First-principles data

## a-InGaZnO4, O atom (bonded to 2 In and 2 Zn; 3.22 Å from the defect) at an O vacancy with one H 3.5 Å away (charge -1; as H on metal; the missing O was bonded to 3 In and 1 Ga; the metals nearest to the vacant site are In at 1.6 Å, In at 1.8 Å, In at 2.2 Å, Zn at 3.5 Å and Ga at 3.6 Å)
r2SCAN results
remark: such values missed their lab check; a learned potential made the glass; metals trap two of the electrons, and in HSE06 such forms are almost never as stable as charge +1
¹⁷O quadrupole coupling constant (C_Q): -2.38 MHz
EFG asymmetry parameter η: 0.66

## SiI3OCH3* dissociation into CH3O* + SiI3* on the silicon-terminated (210) surface of HfSi (b < c < a setting)
harmonic transition-state theory on r2SCAN+rVV10//rev-vdW-DF2 results
remark: the same calculation in rev-vdW-DF2 missed its lab check on barriers; an adsorbate has partly split; the path may rise further; it probably has a faster way to split; only an estimate, as no saddle converged
log10 k_f(200 °C) in s⁻¹: 9.9
log10 k_f(300 °C) in s⁻¹: 10.2
log10 k_f(400 °C) in s⁻¹: 10.5
lg(k_rev/s⁻¹) at 300 °C, site-normalised, unit coverages: 5.0

## an O vacancy near the interface of HfO2 on GaN(0001), 1.5 Å into the amorphous HfO2 from interface 2, the N face, (000-1), of GaN against HfO2, at a site bonded to 3 Hf
HSE06 results
remark: one site in one model; a nearby site is lower; a lower state of another sort isn't counted; the defect moves or rebonds away from this site; a lower structure may be missing; this method missed its lab check
U_eff (q = +1): 1.92 eV

## interstitial C near the interface of SiO2 on the polar faces of 4H-SiC (model 3), 0.6 Å into the amorphous SiO2 from interface 2, the C face, (000-1), of 4H-SiC against SiO2, bonded to 1 C + 1 O at charge +2, bonded to 1 C + 1 H + 2 Si at charge -2, Fermi level at the VBM of 4H-SiC, against graphite
r2SCAN results
remark: one site in one model; the defect moves or rebonds away from this site; not checked against measurements
E^f (q = -2): 7.99 eV

## SiFI3(ads) → SiFI2(ads) + I(ads) on CoSi2(110) with mixed Co/Si termination
harmonic transition-state theory on RPBE//rev-vdW-DF2 results
remark: the reactant is unbound in this method, so this means little
log10 k_f(200 °C) in s⁻¹: 10.5
log10 k_f(300 °C) in s⁻¹: 11.0
log10 k_f(400 °C) in s⁻¹: 11.3

## gallium zinc oxide (amorphous, 1 Ga per 5 Zn), O atom (neighbours Ga at 1.85 Å (which has 4 O), Zn at 1.97 Å (4 O), Zn at 2.01 Å (4 O), Zn at 2.03 Å (3 O); 3.35 Å from the defect) at an O vacancy (charge 0; the missing O was bonded to 4 Zn; nearest metals Zn at 1.5 Å, Zn at 1.7 Å, Zn at 2.4 Å, Zn at 2.9 Å and Zn at 3.0 Å)
LAK on r2SCAN geometries results
remark: such values missed their lab check; a learned potential made the glass; includes a lasting rearrangement of the glass
¹⁷O quadrupole coupling constant (C_Q): -1.61 MHz
EFG asymmetry parameter η: 0.76

## In2O3 (amorphous), reaction In-O + HBr → In-Br + H-O of one molecule with one In-O bond, one site selected for a low-lying transition state and product, d(In–O) = 2.07 Å, ∠In–O–In = 93° and 115° involving this bond, attacked In with 5 O neighbors, leaving O with 3 In
r2SCAN+rVV10 results
remark: a learned potential made the glass
calculated gamma-point energy gap of the simulation cell before exposure to the molecule: 1.18 eV

## InP, magnesium–phosphorus complex (Mg_In–P_In), charge +1, atom: P with 4 P at 2.21 to 2.25 Å, part of the defect
PBEsol ΔSCF on r2SCAN geometries results
remark: such values missed their lab check, which had only other elements; one k-point can split like atoms by about 0.3 eV
P 2p core-level shift (CLS) referenced to the ideal bulk crystal: 3.15 eV